Computed values

With GGA-PBEsol, we obtain for Ce4F4Se3Te [I4mm, #107] a cell volume per atom of 20 A^3/atom.
Calculations on AgRuScZr [P4mm, #99] with r²SCAN yield a density of states within about 0.4 eV of the Fermi energy of 0.749 states/eV per atom.
Calculations on neutral antisite Ti on the Zr sublattice (Ti(Zr)) in CrN4Ti2Zr [P4/mmm, #123] (32-atom supercell) with PBEsol+DMFT yield a max. long-lived d moment (PM state) of 2.969 Bohr magnetons and a maximum equal-time d-shell moment of 3.283 Bohr magnetons.
Calculations on CrW [P4/nmm, #129] with HSE yield a density of states within about 0.2 eV of the Fermi energy of 0.293 states/eV per atom and an average Fermi velocity of 4.261 10⁵ m/s.
With HSE03, we obtain for Cu3Si(1 1 1) surface [Pm-3m, #221] (slab thickness = 4.2 Å) (remark: doubtful: it includes the strain energy of another functional's geometry) a surface energy per unit area of 1.0 J m⁻².
Calculations on a sheet of Hf2ZrTaSe8 [Pm] (1 layer) with HSE06+D3(BJ) (remark: doubtful) yield an E_vac − E_F of 5.1 eV.
Calculations on Hg at the B position (Hg(B)) in cubic BN (1/27 substitution) with r²SCAN yield a cell spin magnetic moment of 0.999 Bohr magnetons and a largest single-site spin moment (m_max) of 0.163 Bohr magnetons.
With BLYP, we obtain for Ag3Au(0 0 1) surface [Cmcm, #63] (slab thickness = 9.4 Å) (remark: doubtful: the k-mesh, or the interpolation on it, may be too coarse) an E_vac − E_F of 4.1 eV.
Calculations on BiCs2O10SbSr4 [C2/m, #12] with HSE12 yield a median energy of optical excitations of 10.81 eV.
Calculations on a neutral missing O atom (v(O)) (4-fold site) in MnO6Pt3 [Cmmm, #65] (30-atom supercell) with r²SCAN+rVV10 (remark: not the ground state) yield a cell spin magnetic moment of 13 Bohr magnetons and a largest single-site spin moment (m_max) of 4.252 Bohr magnetons.
With GGA-PBEsol, we obtain for a thin film exposing the (001) face of FeNi2 (around 9 Å in thickness) a magnetic moment of 1.4 Bohr magnetons per atom.
With HSE, we obtain for the (010) surface of La2NiPtO6 [P21/c] (5.7 Å film) an ionization energy of 6.1 eV.
With PET-OMat-S (machine-learned potential), we obtain for AlGa4In5P4Sb6 [Cm, #8] an E_form of -0.2 eV/atom.
Calculations on KNa2YCl6 [R-3] with GGA-PBEsol yield a mean clamped-ion dielectric constant of 2.571, a directionally averaged long-wavelength refractive index of 1.604 and a linear birefringence (e-ray index minus o-ray index) of 0.041.
Calculations on W at the Mo position (W(Mo)) (site 3 of 3) in CrMo7N8 [P3m1, #156] (1/14 substitution) with r²SCAN+rVV10 yield a density of states within about 0.4 eV of the Fermi energy of 0.390 states/eV per atom.
With r²SCAN+rVV10, we obtain for the (100) surface of YbNi2P2 [I4/mmm] (11.5 Å film) an E_vac − E_F of 4.1 eV.